DFT results

| compound | symmetry | method | B_0 [GPa] | experiment |
|---|---|---|---|---|
| La2Se3 | Pnma, no. 62 | r²SCAN+rVV10 | 65 | - |
| CsLa2Te3 | P63/mmc, no. 194 | r²SCAN+rVV10 | 35 | - |
| K3SbO | P1 | r²SCAN | 14 | - |
| TiWC2 | P63/mmc, no. 194 | r²SCAN | 333 | - |
| Ca9In3O2 | C2/m, no. 12 | r²SCAN | 41 | - |
| Ti4ON3 | Pm-3m, no. 221 | r²SCAN | 284 | - |
| NaPbBi7Si6O24 | P3, no. 143 | r²SCAN | 57 | - |
| AcNb3O9 | Pna21, no. 33 | r²SCAN | 167 | - |
| La2MnHfO6 | P21/c | r²SCAN+U | 152 | - |
| VBO4 | P-43n, no. 218 | r²SCAN+U | 14 | - |
| 6H-AlN | P63mc, no. 186 | r²SCAN | 210 | AlN (wurtzite, P63mc): bulk modulus 210 GPa (300 K) |
| Ca2MgZnAs2Se | R3m | r²SCAN | 57 | - |
| Ni2Mo3O12 | C2/c, no. 15 | r²SCAN+U | 36 | - |
| Tm3B5O12 | Pmna, no. 53 | r²SCAN | 213 | - |
| DyCoSi | Pnma, no. 62 | r²SCAN | 96 | - |
| Cu2MoO4 | P4/nbm | r²SCAN | 62 | - |
| Al8As6S3 | Cmc21, no. 36 | r²SCAN+rVV10 | 60 | - |
| Cu2ReCl6 | P21/c, no. 14 | r²SCAN+rVV10 | 16 | - |
| Mo2OsB2 | P4/mbm, no. 127 | r²SCAN | 343 | - |
| InAl2Sb3 | P3m1, no. 156 | r²SCAN+rVV10 | 53 | - |
| ScHf3Pt4Ge4 | P-43m | DFT-LDA | 163 | - |
| Ba11BiCu6W6O36 | P1, no. 1 | r²SCAN+U | 120 | - |
| Zn3FeTa2N6 | P21 | r²SCAN | 154 | - |
| YCoGeO5 | Pbam, no. 55 | r²SCAN | 201 | - |